First-principles data

Calculations on c-[C(C(CH)(CH$_{3}$))CCHC(CH$_{3}$)(O)CHCH]* + O* → c-[C(C(C)(CH$_{3}$))CCHC(CH$_{3}$)(O)CHCH]* + OH* on Ru(10$\bar{1}$1) with harmonic transition-state theory on r²SCAN+rVV10//rev-vdW-DF2 (remark: the same calculation in rev-vdW-DF2 missed its lab check on barriers) yield a log10(k$_{f}$/s⁻¹) at 200 °C, per site at unit coverages of -4.5, a log10(k$_{f}$/s⁻¹) at 300 °C, per site at unit coverages of -1.4, a log10(k$_{f}$/s⁻¹) at 400 °C, per site at unit coverages of 0.9 and a base-10 logarithm of the per-site reverse rate constant in s⁻¹ at 300 °C and unit coverages of 0.9. With harmonic transition-state theory on optB88-vdW//rev-vdW-DF2, we obtain for O$_{2}$* dissociation to 2 O* on Rh(111) pre-covered with 9.9 O atoms/nm² (1.01 nm² cell) (remark: the same calculation in rev-vdW-DF2 missed its lab check on clean surfaces' barriers; the layer rearranges into a higher form than its reference, and a lower one may exist; the search may have missed a lower arrangement of the layer) a 200 °C forward rate constant, log10(k/s⁻¹) of 6.8, a 300 °C forward rate constant, log10(k/s⁻¹) of 7.8, a 400 °C forward rate constant, log10(k/s⁻¹) of 8.6 and a base-10 logarithm of the per-site reverse rate constant in s⁻¹ at 300 °C and unit coverages of -1.7. Calculations on the reaction Ni(tmeda)Cl2* + SiCl3* → Ni(tmeda)Cl* + SiCl4* on Ni-terminated δ-Ni2Si(100) (axes b < a < c) (tmeda: tetramethylethylenediamine) with harmonic transition-state theory on optB88-vdW//rev-vdW-DF2 (remark: the same calculation in rev-vdW-DF2 missed its lab check on barriers; only an estimate, as no saddle converged; further bonds break past the saddle) yield a log10(k$_{f}$/s⁻¹) at 200 °C, per site at unit coverages of 5.0, a log10(k$_{f}$/s⁻¹) at 300 °C, per site at unit coverages of 6.4, a log10(k$_{f}$/s⁻¹) at 400 °C, per site at unit coverages of 7.4 and a base-10 logarithm of the per-site reverse rate constant in s⁻¹ at 300 °C and unit coverages of 5.4. Calculations on CH$_{3}$CHCHC* → CH$_{2}$CHCHC* + H* on C49 TiSi$_{2}$(021) (Si-terminated, a < c < b setting) with harmonic transition-state theory on r²SCAN+rVV10//rev-vdW-DF2 (remark: the same calculation in rev-vdW-DF2 missed its lab check on barriers) yield a 200 °C forward rate constant, log10(k/s⁻¹) of -1.1, a 300 °C forward rate constant, log10(k/s⁻¹) of 1.4, a 400 °C forward rate constant, log10(k/s⁻¹) of 3.2 and a base-10 logarithm of the per-site reverse rate constant in s⁻¹ at 300 °C and unit coverages of 0.5. With harmonic transition-state theory on rev-vdW-DF2, we obtain for *SiHCl$_{2}$ → *SiCl$_{2}$ + *H over Mo(321) (remark: this method missed its lab check on barriers; a reactant or product has no intact minimum; further bonds break past the saddle) a 200 °C forward rate constant, log10(k/s⁻¹) of 12.5, a 300 °C forward rate constant, log10(k/s⁻¹) of 12.6 and a 400 °C forward rate constant, log10(k/s⁻¹) of 12.7. With harmonic transition-state theory on RPBE//rev-vdW-DF2, we obtain for the formation of MoO$_{2}$Cl* and NH* from MoO$_{2}$(NH)Cl* on the Mo/N-terminated (001) facet of β-phase Mo$_{2}$N (remark: the program warned about an electronic state) a 200 °C forward rate constant, log10(k/s⁻¹) of 2.7, a 300 °C forward rate constant, log10(k/s⁻¹) of 4.5 and a 400 °C forward rate constant, log10(k/s⁻¹) of 5.8. With harmonic transition-state theory on RPBE//rev-vdW-DF2, we obtain for the reaction iPr-amd* → CH3CH(CH2)NC(CH3)NCH(CH3)CH3* + H* on Al-terminated θ-CuAl2(001) (iPr-amd: N,N'-diisopropylacetamidinate) a 200 °C forward rate constant, log10(k/s⁻¹) of -2.2, a 300 °C forward rate constant, log10(k/s⁻¹) of 0.3, a 400 °C forward rate constant, log10(k/s⁻¹) of 2.1 and a base-10 logarithm of the per-site reverse rate constant in s⁻¹ at 300 °C and unit coverages of 2.0. With harmonic transition-state theory on RPBE//rev-vdW-DF2, we obtain for the reaction Ru(tmm)(CO)2* → Ru(tmm)(CO)* + CO* on Al-terminated RuAl(100) (tmm: trimethylenemethane) (remark: a bond is so stretched that an adsorbate may be little more than its pieces; the barrier may be far too high, as the path may not begin at the reactant's lowest pose) a 200 °C forward rate constant, log10(k/s⁻¹) of -4.4, a 300 °C forward rate constant, log10(k/s⁻¹) of -1.5 and a 400 °C forward rate constant, log10(k/s⁻¹) of 0.5. With harmonic transition-state theory on r²SCAN+rVV10//rev-vdW-DF2, we obtain for HCN* dissociation to CH* + N* over Si-precovered, Si-terminated tetragonal MoSi$_{2}$(112) (16.9 adatoms/nm²) (1.24 nm² cell) (remark: the same calculation in rev-vdW-DF2 missed its lab check on clean surfaces' barriers; the surface itself rearranges; the layer rearranges into a lower form than its reference; the layer has a lower arrangement that the search missed; the barrier may be too high, as the path starts above the reactants' lowest state; counts from the reactant's rearranged layer; the top may be too high, as its layer is in a higher form than the reactant's) a 200 °C forward rate constant, log10(k/s⁻¹) of -0.7, a 300 °C forward rate constant, log10(k/s⁻¹) of 1.7, a 400 °C forward rate constant, log10(k/s⁻¹) of 3.3 and a base-10 logarithm of the per-site reverse rate constant in s⁻¹ at 300 °C and unit coverages of -2.1. With harmonic transition-state theory on RPBE//rev-vdW-DF2, we obtain for dissociation of adsorbed CHNH$_{2}$ into CHNH* and H* on Si-terminated TaSi$_{2}$(10$\bar{1}$2) (remark: the surface itself rearranges) a 200 °C forward rate constant, log10(k/s⁻¹) of 4.3, a 300 °C forward rate constant, log10(k/s⁻¹) of 5.9, a 400 °C forward rate constant, log10(k/s⁻¹) of 7.0 and a base-10 logarithm of the per-site reverse rate constant in s⁻¹ at 300 °C and unit coverages of 3.2. With harmonic transition-state theory on rev-vdW-DF2, we obtain for Al(CH$_{3}$)(ad) + H(ad) → Al(ad) + CH$_{4}$(ad) on Al/Ni-terminated NiAl(110) (remark: this method missed its lab check on barriers) a log10(k$_{f}$/s⁻¹) at 200 °C, per site at unit coverages of -6.9, a log10(k$_{f}$/s⁻¹) at 300 °C, per site at unit coverages of -3.5, a log10(k$_{f}$/s⁻¹) at 400 °C, per site at unit coverages of -1.1 and a base-10 logarithm of the per-site reverse rate constant in s⁻¹ at 300 °C and unit coverages of 1.6. With harmonic transition-state theory on rev-vdW-DF2, we obtain for CH$_{3}$C(CH$_{3}$)C(CH$_{3}$)CH$_{3}$* dissociation to CH$_{3}$C(CH$_{2}$)C(CH$_{3}$)CH$_{3}$* + H* over the Ru/Si-terminated CsCl-type RuSi(110) slab (remark: this method missed its lab check on barriers) a 200 °C forward rate constant, log10(k/s⁻¹) of 5.1, a 300 °C forward rate constant, log10(k/s⁻¹) of 6.5, a 400 °C forward rate constant, log10(k/s⁻¹) of 7.4, a base-10 logarithm of the per-site reverse rate constant in s⁻¹ at 300 °C and unit coverages of 6.8 and a log₁₀ of the surface reaction probability per collision from the gas phase at 300 °C of -6.2. Calculations on dissociation of adsorbed AlBrCl into AlBr* and Cl* on Al-terminated Al$_{3}$Ta(110) with harmonic transition-state theory on r²SCAN+rVV10//rev-vdW-DF2 (remark: the same calculation in rev-vdW-DF2 missed its lab check on barriers) yield a 200 °C forward rate constant, log10(k/s⁻¹) of 5.9, a 300 °C forward rate constant, log10(k/s⁻¹) of 7.2 and a 400 °C forward rate constant, log10(k/s⁻¹) of 8.1. With harmonic transition-state theory on rev-vdW-DF2, we obtain for the surface reaction HF_ads + O_ads → OH_ads + F_ads on Ir(111) (remark: this method missed its lab check on barriers) a log10(k$_{f}$/s⁻¹) at 200 °C, per site at unit coverages of 9.1, a log10(k$_{f}$/s⁻¹) at 300 °C, per site at unit coverages of 9.5 and a log10(k$_{f}$/s⁻¹) at 400 °C, per site at unit coverages of 9.8. Calculations on the transfer of CH$_{3}$C(CH$_{3}$)O from adsorbed Ti(CH$_{3}$C(CH$_{3}$)O) onto the Al-terminated Al$_{3}$Ti(110) surface leaving Ti as an adatom with harmonic transition-state theory on RPBE//rev-vdW-DF2 yield a 200 °C forward rate constant, log10(k/s⁻¹) of -3.8, a 300 °C forward rate constant, log10(k/s⁻¹) of -0.9, a 400 °C forward rate constant, log10(k/s⁻¹) of 1.1 and a base-10 logarithm of the per-site reverse rate constant in s⁻¹ at 300 °C and unit coverages of 9.1. With harmonic transition-state theory on rev-vdW-DF2, we obtain for *CH$_{3}$CH$_{2}$OH → *CH$_{3}$CHOH + *H over Cu(111) (remark: this method missed its lab check on barriers) a 200 °C forward rate constant, log10(k/s⁻¹) of 0.2, a 300 °C forward rate constant, log10(k/s⁻¹) of 2.3, a 400 °C forward rate constant, log10(k/s⁻¹) of 3.9, a base-10 logarithm of the per-site reverse rate constant in s⁻¹ at 300 °C and unit coverages of 10.0 and a log₁₀ of the surface reaction probability per collision from the gas phase at 300 °C of -9.7. With harmonic transition-state theory on RPBE//rev-vdW-DF2, we obtain for the conversion of adsorbed N$_{2}$H$_{4}$ and adsorbed bromine into adsorbed NH$_{2}$NH and adsorbed HBr on N/Ti-terminated TiN(100) (remark: freeing the products takes more than this barrier; a lower minimum lies just before the saddle; only an estimate, as no saddle converged; a reactant or product has no intact minimum) a log10(k$_{f}$/s⁻¹) at 200 °C, per site at unit coverages of -0.3, a log10(k$_{f}$/s⁻¹) at 300 °C, per site at unit coverages of 2.2 and a log10(k$_{f}$/s⁻¹) at 400 °C, per site at unit coverages of 4.0. With harmonic transition-state theory on rev-vdW-DF2, we obtain for the elementary step C$_{2}$H$_{4}$* → 2CH$_{2}$* on the Co(0001) surface (remark: this method missed its lab check on barriers) a 200 °C forward rate constant, log10(k/s⁻¹) of 4.0, a 300 °C forward rate constant, log10(k/s⁻¹) of 5.6, a 400 °C forward rate constant, log10(k/s⁻¹) of 6.7, a base-10 logarithm of the per-site reverse rate constant in s⁻¹ at 300 °C and unit coverages of 8.3 and a log₁₀ of the surface reaction probability per collision from the gas phase at 300 °C of -1.1. With harmonic transition-state theory on r²SCAN+rVV10//rev-vdW-DF2, we obtain for the reaction COOH* → CO2* + H* on Al/Co-terminated CoAl(110) (remark: the same calculation in rev-vdW-DF2 missed its lab check on barriers; the slab's lower magnetic state isn't used) a 200 °C forward rate constant, log10(k/s⁻¹) of 0.8, a 300 °C forward rate constant, log10(k/s⁻¹) of 3.0, a 400 °C forward rate constant, log10(k/s⁻¹) of 4.6 and a base-10 logarithm of the per-site reverse rate constant in s⁻¹ at 300 °C and unit coverages of -1.8. Calculations on dissociation of adsorbed SiHBr$_{3}$ into SiBr$_{3}$* and H* on Si-terminated Mo$_{3}$Si(110) with harmonic transition-state theory on RPBE//rev-vdW-DF2 (remark: the barrier may be too low, as DFT didn't follow the whole path; it probably has a faster way to split; the reactant is unbound in this method, so this means little) yield a 200 °C forward rate constant, log10(k/s⁻¹) of 8.7, a 300 °C forward rate constant, log10(k/s⁻¹) of 9.4 and a 400 °C forward rate constant, log10(k/s⁻¹) of 9.8. Calculations on the reaction SiCl3I* → SiCl3* + I* on Ni/Si-terminated NiSi(111) with harmonic transition-state theory on RPBE//rev-vdW-DF2 (remark: the reactant is unbound in this method, so this means little) yield a 200 °C forward rate constant, log10(k/s⁻¹) of 5.8, a 300 °C forward rate constant, log10(k/s⁻¹) of 7.0 and a 400 °C forward rate constant, log10(k/s⁻¹) of 7.8. With harmonic transition-state theory on optB88-vdW//rev-vdW-DF2, we obtain for *CH$_{3}$N(CH$_{2}$)CH$_{2}$ → *CH$_{3}$N(CH)CH$_{2}$ + *H over Ni(111) (remark: the same calculation in rev-vdW-DF2 missed its lab check on barriers) a 200 °C forward rate constant, log10(k/s⁻¹) of 8.0, a 300 °C forward rate constant, log10(k/s⁻¹) of 8.9, a 400 °C forward rate constant, log10(k/s⁻¹) of 9.6 and a base-10 logarithm of the per-site reverse rate constant in s⁻¹ at 300 °C and unit coverages of 7.5.